Compound, Case, Theory, Force pulling the CuCl fragment back toward the surface at 15.7 fs [eV/Å], Force pulling the CuCl fragment back toward the surface at 32.33 fs [eV/Å], Force pulling the CuCl fragment back toward the surface at 49.31 fs [eV/Å], Force pulling the CuCl fragment back toward the surface at 70.59 fs [eV/Å], Force pulling the CuCl fragment back toward the surface at 88.41 fs [eV/Å], Force pulling the CuCl fragment back toward the surface at 111.53 fs [eV/Å]
"Cu(100), with half a layer of Cl in fourfold hollows (c(2×2))", "recoil ejection of CuCl from the surface, single trajectory, E_recoil = 6.222 eV, whole-group kick of CuCl (shared ligands counted) outward along the normal, 8 Cu-Cu + 1 Cu-Cl + 3 Cl-Cu anchoring bonds, Cu depth 1.66 Å below the highest atom, 1.01 nm² cell at 0 K", r2SCAN molecular dynamics, 2.22, 1.92, 0.87, 0.73, 0.83, 0.83